Crystal & Theory & Remark & Result \\
\hline
a-Al$_{0.55}$B$_{0.26}$Si$_{0.19}$O$_{1.48}$N$_{0.08}$ & r2SCAN+rVV10 & a learned potential made the glass & harmonic specific heat at 100 K 0.253 kJ/(kg K); harmonic specific heat at 150 K 0.421 kJ/(kg K); harmonic specific heat at 200 K 0.568 kJ/(kg K); harmonic specific heat at 250 K 0.693 kJ/(kg K); harmonic specific heat at 300 K 0.796 kJ/(kg K); harmonic specific heat at 400 K 0.948 kJ/(kg K) \\
a-ZnO–SiO$_2$–SnO$_2$ (80 mol% ZnO, 14 mol% SiO$_2$, 6 mol% SnO$_2$) & r2SCAN+rVV10 & a learned potential made the glass & dens. 5.207 g/cm³; Young's modulus E 95.766 GPa; average cation CN 4.252; mean bond length 1.943 angstrom; formation energy relative to the pure elements -1.860 eV atom⁻¹ \\